Computed values

| formula | case | theory | remark | energy of the conduction valley at 0.21 of the way from Γ to Z relative to the band edge (undoped host) [eV] | change on doping in the energy of the conduction valley at 0.21 of the way from Γ to Z relative to the band edge [eV] | energy of the conduction valley at R relative to the band edge (undoped host) [eV] | change on doping in the energy of the conduction valley at R relative to the band edge [eV] |
|---|---|---|---|---|---|---|---|
| InAlP2 (P-4m2) doped with silicon to 6.8×10²⁰ cm⁻³ (6.25% of the aluminum sites) | ordered alloy, periodic dopants in charge state q = 0, undoped lattice parameters from r2SCAN, w/o SOC | HSE06 on r2SCAN geometries | not checked against measurements | 0.135 | -0.044 | 0.323 | 0.002 |
| InAlP2 (P-4m2) doped with zinc to 3.4×10²⁰ cm⁻³ (3.12% of the aluminum sites) | ordered alloy, periodic dopants in charge state q = 0, undoped lattice parameters from r2SCAN, w/o SOC | DFT-r2SCAN | not checked against measurements | 0.134 | -0.007 | 0.267 | -0.013 |
| InAlP2 (P-4m2) containing 1.4×10²¹ Si atoms/cm³ in place of 12.5% of the Al atoms | ordered alloy, periodic dopants in charge state q = 0, undoped lattice parameters from r2SCAN, w/o SOC | DFT-r2SCAN | not checked against measurements | 0.133 | -0.051 | 0.264 | -0.015 |
| InAlP2 (P-4m2) containing 1.4×10²¹ Be atoms/cm³ in place of 12.5% of the Al atoms | ordered alloy, periodic dopants in charge state q = 0, undoped lattice parameters from r2SCAN, w/o SOC | LAK on r2SCAN geometries | not checked against measurements | 0.137 | -0.018 | 0.324 | -0.069 |